First-principles data

Cu2MgO4 [I41/amd], at T = 600 K by r2SCAN meta-GGA -> a-axis lattice thermal conductivity of a single 100 nm grain 14 W m⁻¹ K⁻¹, κL ∥ b (within one 100 nm grain) 14 W m⁻¹ K⁻¹, grain-interior phonon thermal conductivity parallel to c at 100 nm grain size 1.9 W m⁻¹ K⁻¹
Ba3Ag2Zn2P4 [P-3m1] by r2SCAN+rVV10 -> calculated Eg 0.00 eV
Ba2GeSe4 [P21/m] by r2SCAN meta-GGA -> root mean square displacement (RMSD) of germanium atoms along a single axis at 0 K 4.2 pm, root mean square displacement (RMSD) of germanium atoms along a single axis at 300 K 11.1 pm, root mean square displacement (RMSD) of selenium atoms along a single axis at 0 K 4.9 pm, root mean square displacement (RMSD) of selenium atoms along a single axis at 300 K 13.3 pm, root mean square displacement (RMSD) of barium atoms along a single axis at 0 K 4.4 pm, root mean square displacement (RMSD) of barium atoms along a single axis at 300 K 12.8 pm
CuBSe2 [Pna21], at T = 300 K by r2SCAN meta-GGA -> phonon frequency at 50% of cumulative κ_lat (grain size 100 nm) 55 cm^-1, phonon frequency at 90% of cumulative κ_lat (grain size 100 nm) 166 cm^-1